* Ba$_{2}$TiRuO$_{6}$ (P4/mmm, No. 123): PBEsol DOS near E$_{F}$ (about ±0.4 eV) 0.356 states/eV per atom
* SrPtZn (Pnma), Cd substituting for Zn, 12.5% Cd: r²SCAN+SOC DOS near E$_{F}$ (about ±0.4 eV) 0.324 states/eV per atom
* HfZr$_{2}$TiN$_{4}$ (P-6m2, No. 187): PBEsol DOS near E$_{F}$ (about ±0.4 eV) 0.288 states/eV per atom
* Nb2Ni2GeSi (P4mm), neutral Nb vacancy (next to 1 Ge, 4 Nb, 4 Ni and 4 Si), 24-atom cell: rev-vdW-DF2 DOS near E$_{F}$ (about ±0.4 eV) 0.659 states/eV per atom